First-principles data

crystal, symmetry, case, theory, result
KGaSe2, C2/c, "(001) surface, 5.4 Å film", HISS, calculated band gap 3.81 eV
tetragonal intermetallic Nb₂VAu₂, "I4/mmm, tetragonal", "(0 0 1) surface, 22.8 Å thick layer", BLYP, work function 4.49 eV
tetragonal rubidium nickel hydride Rb₂NiH₄, "I4/mmm, tetragonal", -, PBEsol, volume 19.2 Å³/atom
monoclinic vanadium nickel germanide VNiGe, "P2₁/m, monoclinic", "(0 0 1) surface, 6.7 Å thick layer", PBEsol, density of states within about 0.2 eV of the Fermi level 0.664 states/eV per atom
orthorhombic intermetallic NbRu₆Al₅, "Immm, orthorhombic", -, SG4, density of states within about 0.4 eV of the Fermi level 0.672 states/eV per atom
hexagonal intermetallic NbCu₂, "P6/mmm, hexagonal", -, r2SCAN+D3(BJ)-ATM, volume 13.4 Å³/atom
iron germanide Fe₂Ge, -, "film, in (10-10) orientation,, roughly 11 angstroms thick", HSE12s, density of states within about 0.2 eV of the Fermi level 0.241 states/eV per atom; spin polarisation near the Fermi level 1.28 %; largest spin moment on one atom 3.253 μB
orthorhombic niobium molybdenum silicide NbMo₂Si₆, "C222, orthorhombic", "point defect V_Si⁰ (next to 4 Mo, 1 Nb and 5 Si), calculated in a cell of 36 atoms", PBEsol, density of states within about 0.4 eV of the Fermi level 0.376 states/eV per atom